An O atom (neighbours Ga at 1.89 Å (which has 4 O), Ga at 1.89 Å (4 O), Ga at 1.90 Å (3 O); 5.6 Å from the defect) at an O vacancy holding one H (charge 0; as H on metal; the missing O was bonded to 3 Ga; nearest metals Ga at 1.7 Å, Ga at 1.8 Å, Ga at 2.4 Å, Ga at 3.0 Å and Ga at 3.2 Å) in Ga₂O₃ in the amorphous phase was studied in HSE06 on r2SCAN geometries (remark: not checked against measurements; a learned potential made the glass; this form is never the stable one in HSE06), where its isotropic ¹⁷O hyperfine coupling equals -106 MHz, its principal ¹⁷O hyperfine value (smallest in size) equals -84.0 MHz, its principal ¹⁷O hyperfine value (middle in size) equals -85.0 MHz and its principal ¹⁷O hyperfine value (largest in size) equals -150 MHz. the aqueous cleavage of the Si-Si bond of Si(SiH3)F2-SiH3 (a cluster model of silicon) by HF (6 further explicit waters, etchant at 1 mol/L, associative path) was studied in PBE0-D3(BJ)/SMD//B3LYP-D4 (remark: this method missed its lab check; in ωB97M-V/SMD it lies below a neighboring minimum, so is no barrier from that side), where its Gibbs energy of the third transition state relative to the separated reactants (2 H transfers, 25 °C) equals 66.7 kJ/mol. Within transition-state theory on ωB97M(2)//PBE0-D3(BJ), the gas-phase reaction Zr(OEt)4 → Zr(OH)(OEt)3 + C2H4 (remark: not checked against measurements) is found to have a log10 of the high-pressure rate constant in s⁻¹ (200 °C) of -16.4, a log10 of the high-pressure rate constant in s⁻¹ (300 °C) of -11.0 and a log10 of the high-pressure rate constant in s⁻¹ (400 °C) of -7.2. Germanium on the aluminum site (Ge_Al) in alpha-Al₂O₃ (space group R3̄c) (charge 0, spin 1/2, about C3 symmetry, nucleus: Al with 6 O at 1.86 to 1.97 Å, 2.75 Å from the atom with the most spin) was studied in HSE06 hybrid DFT (remark: this charge is never the stable one; the isotropic part lacks core polarization), where its isotropic ²⁷Al hyperfine coupling a equals -3.00 MHz and its axial ²⁷Al hyperfine coupling b (A∥ = a + 2b) equals 0.58 MHz. Sc on Si's site in alpha-quartz SiO2 (space group P3221) (charge +1, spin 1, about C1 symmetry, nucleus: Sc with 5 O at 1.85 to 2.32 Å, part of the defect, 3.27 Å from the atom with the most spin) was studied in HSE06 hybrid DFT (remark: transition-metal guests' couplings missed their lab check; a lower, rearranged state exists), where its isotropic ⁴⁵Sc hyperfine coupling a equals -8.30 MHz and its axial ⁴⁵Sc hyperfine coupling b (A∥ = a + 2b) equals -0.27 MHz. Within PBE0-D3(BJ)//ωB97X-D3(BJ), the gas-phase dissociation ZnF(acac) → Zn(acac) + F (acac: acetylacetonato) (remark: not checked against measurements) is found to have a bond dissociation energy at 0 K of 5.17 eV. gaseous AlEtCl2⁺ (doublet, cation of: dichloro(ethyl)aluminium) was studied in ωB97X-D3(BJ), where its Al-C distance (center to ligand) equals 2.174 Å, its Al-Cl distance (center to ligand) equals 2.026 Å, its C-Al-Cl angle equals 109 degrees and its Cl-Al-Cl angle equals 142 degrees. Within PBEsol on HSE06 geometries, chromium on the gallium site (Cr_Ga) in GaN (charge +1, spin 1, about C3v symmetry, nucleus: Ga with 4 N at 1.94 to 1.95 Å, 5.52 Å from the atom with the most spin, mean of 3 alike) is found to have a net spin on the atom (in its Voronoi cell) of 0.000 electrons. Within rev-vdW-DF2, free-standing 2H-MoSe₂ monolayer containing Ti_Mo beside V_Se (remark: not checked against measurements) is found to have a binding energy (positive if they attract) (between neutral defects) of 0.31 eV. Within rev-vdW-DF2//r2SCAN+rVV10, the reaction C3H8(g) → CH(CH3)2* + H* (dissociative adsorption) at two neighbouring top atoms (bare C and bare C) on otherwise H-covered 4H-SiC(0001̄) (surface supercell of 0.98 nm²) (remark: r2SCAN+rVV10 missed its lab check on barriers; a lower path may exist; a spin crossing wasn't calculated) is found to have an activation barrier (from the adsorbed state) of 0.37 eV, a transition-state energy (relative to the separated reactants) of 0.06 eV, a reverse barrier of 3.14 eV and an overall barrier (largest rise from any state to a later one) of 0.37 eV. Within HSE06 on r2SCAN geometries, an In atom (bonded to 5 O; 3.55 Å from the defect) at an O vacancy (charge 0; the missing O was bonded to 1 In, 1 Ga and 2 Zn; nearest metals Zn at 1.7 Å, In at 1.7 Å, Ga at 2.0 Å, Zn at 2.4 Å and Zn at 3.5 Å) in amorphous In-Ga-Zn-O (In:Ga:Zn = 2:1:3) (remark: such values missed their lab check, which had only other elements; a learned potential made the glass; it may ionize in a larger cell; includes a lasting rearrangement of the glass; the sign means little, as η is near 1) is found to have a quadrupole coupling C_Q of ¹¹⁵In of 190 MHz. the second transition state in the aqueous oxidation of the Si-Si bond of Si(OSiH3)(SiH3)(OH)-SiH3 (a cluster model of silicon with oxygen) by H2O2 (3 further explicit waters, etchant at 1 mol/L, multistep oxidation; at this point: Si-O forms, Si-Si breaks, O-O breaks and 3 H transfers) was studied in ωB97M-V/SMD//B3LYP-D4, where its Si-Si Wiberg bond order (bond to the leaving group) equals 0.67, its intrinsic atomic orbital charge on the central Si equals 1.19 e and its intrinsic atomic orbital charge on the leaving Si equals 0.27 e. a pair of neutral Al and Te atoms in vacuum (lowest state found, V(r)/(Z_1Z_2e²/4πε_0r)) was studied in scalar-relativistic r2SCAN (remark: not checked against measurements), where its screening function (1.1 Å apart) equals 0.00854, its screening function (1.2 Å apart) equals 0.00630, its screening function (1.3 Å apart) equals 0.00463, its screening function (1.4 Å apart) equals 0.00334, its screening function (1.5 Å apart) equals 0.00230 and its screening function (1.6 Å apart) equals 0.00147. Within HSE06 hybrid DFT, arsenic in an interstitial position (Asᵢ) in sinoite (Si₂N₂O) (ground-state configuration along the migration path) (remark: a rival form or path lies close; not checked against measurements) is found to have a relaxation volume (charge -1, Fermi level at the valence band top) of 11.1 Å³ and a relaxation volume (charge -1, Fermi level at the conduction band bottom) of 1.8 Å³. the aqueous cleavage of the Al-O bond of [AlF2(H2O)3-OH2]⁺ by water (model with 3 extra explicit waters, water-for-water substitution in pure water) was studied in DLPNO-CCSD(T)/CBS//B3LYP-D4 plus ωB97M-V/SMD solvation (remark: this method missed its lab check), where its Gibbs energy of the reactant complex relative to the separated reactants (25 °C) equals 1.6 kJ/mol, its Gibbs energy of the transition state relative to the separated reactants (Al-O breaks, 25 °C) equals 30.9 kJ/mol and its Gibbs energy of the product complex relative to the separated reactants (25 °C) equals -0.2 kJ/mol. Within HSE06 on r2SCAN geometries, a Zn atom (bonded to 4 O; 2.60 Å from the defect) at interstitial H (charge -1; as a hydroxyl; nearest metals Zn at 2.3 Å, Ga at 2.4 Å, Zn at 2.6 Å, Ga at 2.7 Å and Zn at 2.7 Å) in InGaZnO₄ in the amorphous phase (remark: such values missed their lab check; a learned potential made the glass; the structure isn't a minimum in HSE06; it may ionize in a larger cell; metals trap two of the electrons, and in HSE06 such forms are almost never as stable as charge +1; includes a lasting rearrangement of the glass) is found to have a quadrupole coupling C_Q of ⁶⁷Zn of 18.2 MHz. An O atom (bonded to 3 Zn; to 4 Zn without the defect; 2.55 Å from the defect) at an O vacancy (charge +2; the missing O was bonded to 4 Zn; nearest metals Zn at 1.9 Å, Zn at 2.4 Å, Zn at 2.7 Å, Zn at 2.8 Å and Ga at 3.1 Å) in a-GaZnO (Ga:Zn = 1:5) was studied in r2SCAN meta-GGA (remark: not checked against measurements; a learned potential made the glass; includes a lasting rearrangement of the glass; without the cell's charged background, about 0.2 eV higher per unit of positive charge; with the core hole its sign may differ), where its initial-state O 1s binding-energy shift (relative to its element's mean in the defect-free film) equals 0.62 eV and its initial-state O 1s binding-energy shift (relative to the same atom without the defect) equals 0.00 eV. Within r2SCAN meta-GGA, an N dangling bond (backed by two Ga and one Al) near the interface of SiO2 on the polar faces of Al0.25Ga0.75N (0.8 Å into the Al0.25Ga0.75N from interface 2, the N face, (000-1), of Al0.25Ga0.75N against SiO2, total charge 0, reaction: N• + H2 → N-H + H) (remark: one path at one site in one model; not checked against measurements) is found to have a reverse barrier of 0.68 eV. Within B2GP-PLYP-D3(BJ)//ωB97X-D3(BJ), the gas-phase dissociative ionization e⁻ + Te(OEt)2 → Te(OEt) + OEt⁺ (rearranged) + 2 e⁻ (remark: not checked against measurements) is found to have a thermochemical threshold energy at 0 K of 8.66 eV. Strontium on the hafnium site (Sr_Hf) in baddeleyite-type HfO₂ (charge -2, atom: O with 2 Hf at 1.95 to 2.04 Å and 1 Sr at 2.29 Å, 2.3 Å from the defect) was studied in r2SCAN ΔSCF (remark: such values missed their lab check), where its core-level O 1s binding-energy shift (relative to the same site in the perfect crystal) equals -1.06 eV, its core-level O 1s binding-energy shift (relative to the mean over O's sites in the perfect crystal) equals -1.31 eV, its initial-state part of the O 1s shift (relative to the same site in the perfect crystal) equals -1.09 eV and its final-state (screening) part of the O 1s shift (relative to the same site in the perfect crystal) equals 0.03 eV. The etch step Cl(g) → Cl (on the site's own Si), with the surface's Si-Si and Si-Si (the named bond) parted (the first reaction of Cl• near the Si-Si back bond of (*Si)2SiCl2; once the site has reacted with 1 Cl2) on Si(111), with one Cl on each top Si atom (1.15 nm² cell) was studied in transition-state theory on r2SCAN+rVV10 (remark: this method missed its lab check on barriers; an adsorbed atom starts beneath the surface; another bond may react more easily; includes the strain of a crowded layer; semilocal DFT tends to lower or remove radicals' barriers; without the halogen atom's spin-orbit coupling), where its log10 of the rate of crossing the barrier in s⁻¹ (from the gas at 1 Torr, per free site, 600 °C) equals 4.7. RuSb (space group Pnma) was studied in LAK (remark: not checked against measurements), where its product ρλ of resistivity and mean free path (constant mean free path, along a) equals 15.6 ×10⁻¹⁶ Ω m², its product ρλ of resistivity and mean free path (constant mean free path, along b) equals 9.33 ×10⁻¹⁶ Ω m², its product ρλ of resistivity and mean free path (constant mean free path, along c) equals 14.5 ×10⁻¹⁶ Ω m² and its product ρλ of resistivity and mean free path (constant mean free path, averaged over directions) equals 12.5 ×10⁻¹⁶ Ω m². the bond scission of adsorbed Pt(CH₂CHCH₂) that gives Pt(CH₂CHCH)* and H* on platinum (111) was studied in r2SCAN+rVV10//rev-vdW-DF2 (remark: this method puts whole depositions too far uphill), where its reaction energy (each species adsorbed separately) equals 0.10 eV. Within r2SCAN-D4//ωB97X-D3(BJ), the EI fragmentation Zr(NH₂)₂ + e⁻ → [NH₂]⁺ + Zr(NH₂) + 2e⁻ (gas phase) (remark: not checked against measurements; a ground state's spin is unsure) is found to have a thermochemical threshold energy at 0 K of 15.36 eV. Within scalar-relativistic PBE0, a pair of neutral C and N atoms in vacuum (lowest-lying state found, measured from the free-atom dissociation limit) (remark: not checked against measurements) is found to have an interaction energy (0.05 Å apart) of 8781.3 eV, an interaction energy (0.07 Å apart) of 5635.4 eV, an interaction energy (0.1 Å apart) of 3401.1 eV, an interaction energy (0.125 Å apart) of 2410.7 eV, an interaction energy (0.15 Å apart) of 1778.0 eV and an interaction energy (0.2 Å apart) of 1043.9 eV. Sc on Rh's site at the coherent twin boundary on (111) in Rh (space group Fm-3m) was studied in PBEsol on r2SCAN geometries (remark: not checked against measurements), where its segregation energy (on the site nearest the fault plane, negative if bound) equals -0.071 eV and its segregation energy (on the lowest site near the fault, negative if bound) equals -0.115 eV. Within HISS, carbon in an interstitial position (Cᵢ) in beta-Si₃N₄ (M_tot = 1 μ_B at q = +1, M_tot = 2 μ_B at q = 0, metastable state at q = +1) (remark: such values missed their lab check) is found to have a relaxation energy (charge 0, from the geometry of charge +1) of 2.79 eV. An O atom (neighbours Zn at 2.02 Å (which has 5 O), In at 2.12 Å (5 O), In at 2.19 Å (6 O), In at 2.23 Å (6 O); 2.54 Å from the defect) at an O vacancy (charge 0; the missing O was bonded to 4 In; nearest metals In at 1.7 Å, In at 2.3 Å, In at 2.6 Å, In at 2.7 Å and Ga at 3.4 Å) in amorphous In-Ga-Zn oxide (In:Ga:Zn = 10:1:1) was studied in LAK on r2SCAN geometries (remark: such values missed their lab check; a learned potential made the glass; it may ionize in a larger cell), where its quadrupole coupling C_Q of ¹⁷O equals -1.19 MHz and its field-gradient asymmetry η equals 0.56. Within r2SCAN+rVV10, HfCl₄ on the bare NiAl(110) surface (molecular adsorption, coverage 1.08 nm⁻²) (remark: this method missed its lab check) is found to have an adsorption energy (negative if bound) of -1.55 eV. Within HSE06 ΔSCF, a Zn atom (bonded to 4 O at 1.93 to 2.03 Å; 2.4 Å from the defect's centre; 1.9 Å into the amorphous In3GaZn2O8 from the interface) at an O vacancy with added 2 H (charge +4; 2.0 Å into the amorphous In3GaZn2O8 from the interface) in a stack of amorphous Al2O3 on amorphous In3GaZn2O8 (remark: atoms' shifts narrowly missed their lab check; one small model of the interface; includes a wider rearrangement of the stack; the passivant doesn't stay bonded at the defect) is found to have a core-level Zn 2p binding-energy shift (relative to the mean line inside the amorphous In3GaZn2O8 without the defect) of 1.32 eV. Within PBEsol + Kubo-Greenwood, antisite disorder in Al3Ta (space group I4/mmm) (D022 structure, long-range order parameter 0.75, where 1 is ordered and 0 random, atoms at rest, averaged over directions) (remark: not checked against measurements; the host has few or slow carriers, so it may be off severalfold; spin-orbit coupling, which is left out, would probably raise it) is found to have a residual resistivity of 210 μΩ cm. Within optB88-vdW//rev-vdW-DF2, Mo(HCl)(NH)Cl₂* → Mo(NH)Cl₂* + HCl* on the Mo/N-terminated β-Mo₂N(001) surface (remark: the same calculation in rev-vdW-DF2 missed its lab check) is found to have an activation barrier from the adsorbed reactant of 0.22 eV.